Computed values

crystal, case, functional, remark, result
F-terminated monoclinic HfO2(001) (7.6 bridging F/nm²), "F atom (bonded to 2 Hf of the surface) of reacted NF3 (split into NO (with O from the slab, with no bond to the surface) and 3 × F (on Hf)), adsorbate coverage of 0.95 per nm²", PBEsol ΔSCF on r2SCAN+rVV10 geometries, "not checked against measurements; one of several forms of this termination; the surface is metastable, as it has a lower form; other products may be lower", chemical shift ΔE_b of the fluorine 1s binding energy relative to fluorine bonded to nitrogen in NF3 vapour -2.88 eV
hydroxyl-covered monoclinic ZrO2(-111) with a bridging OH density of 4.5 × 10¹⁴ cm⁻², "F atom (bonded to Zr of the surface) of reacted CF2 (split into CHFO (with OH from the slab, on Zr) and F (on Zr)), adsorbate coverage of 0.75 per nm²", PBEsol ΔSCF on r2SCAN+rVV10 geometries, not checked against measurements; other products may be lower, chemical shift ΔE_b of the fluorine 1s binding energy relative to fluorine bonded to carbon in CF2 vapour -7.04 eV